DFT results

crystal & symmetry & system & method & remark & result & measured \\
\hline
TiMn2Sb & Fm-3m & (110) surface, 4.2 Å film & vdW-DF2 & doubtful & density of states within about 0.2 eV of the Fermi level 0.774 states/eV per atom; spin polarisation near the Fermi level -5.77 %; largest spin moment on one atom 2.048 μB & - \\
Ga$_{3}$Al$_{2}$N$_{2}$As$_{3}$ & Cm & mercury dopant on an aluminum site (next to 2 N), on 1 of 8 sublattice sites & DFT (r2SCAN) & doubtful: it includes the strain energy of another functional's geometry & substitution energy 2.45 eV & - \\
monoclinic zinc molybdenum oxide & - & tin dopant on a molybdenum site, on 1 of 4 sublattice sites & WC & doubtful & calculated widest gap near the Fermi level 2.202 eV & undoped ZnMoO4 (wolframite, P2/c): band gap 3.22 eV \\
Tl$_{2}$TeCl$_{4}$IBr & I4 & - & hybrid DFT (HSE06) & - & density 4.781 g/cm³; mean distance to the nearest neighbour 2.786 Å; lattice constant a 7.446 Å; lattice constant c 11.09 Å; mean distance from I to its nearest neighbour 2.922 Å; mean distance from Br to its nearest neighbour 2.723 Å & - \\
NaBa$_{3}$Nb$_{2}$O$_{9}$ & P-3m1 & neutral vacant oxygen site (next to 2 Nb), supercell size: 30 atoms, reference: pure elements & SevenNet-0 (machine-learned potential) & - & defect formation energy 0.08 eV & - \\
Ag$_{2}$SiTe$_{3}$ & P2$_{1}$/c & (0 1 0) surface, slab thickness = 7.3 Å & optB88-vdW & - & electron affinity 4.69 eV & - \\
Ga$_{5}$BAs$_{6}$ & Cm & neutral vacant gallium site (site 4 of 5), 72 atoms/cell & hybrid DFT (HSE06) & - & calculated widest gap near the Fermi level 0.665 eV; calculated gap between filled and empty levels 0.000 eV & - \\
potassium trichloride & P-1 & (0 0 1) surface, slab thickness = 22.8 Å & PBEsol+D3(BJ) & - & calculated band gap 2.38 eV & - \\
IrSnTe$_{4}$ & C2/m & - & MS-PBEl & - & density of states within about 0.2 eV of the Fermi level 0.386 states/eV per atom & - \\
Zn$_{7}$S$_{2}$Se$_{5}$ & Cm & neutral vacant zinc site (site 6 of 7), supercell size: 42 atoms, reference: pure elements & DFT-PBEsol & - & defect formation energy 3.84 eV & - \\
Fe$_{5}$CoPd$_{2}$Pt$_{2}$ & Pmm2 & - & hybrid DFT (HSE06) & doubtful: it includes the strain energy of another functional's geometry & energy of mixing from Fe5CoPt4 and Fe5CoPd4 in the Pmmm structure -6.202 meV/atom & - \\
Mn6N & C2/m & neutral C interstitial, 28-atom cell, Mn-rich & hybrid DFT (HSE06) & doubtful: it includes the strain energy of another functional's geometry & defect formation energy -0.46 eV & - \\